Calculations on zirconium atom replacing rhodium at the Σ3 [1-10](112) symmetric tilt grain boundary in RhAl of CsCl type (one impurity atom per 0.87 nm²) with r2SCAN meta-GGA (remark: not checked against measurements) yield a solute segregation energy to the energetically preferred site from a substitutional site in bulk RhAl (negative if bound) of -1.39 eV.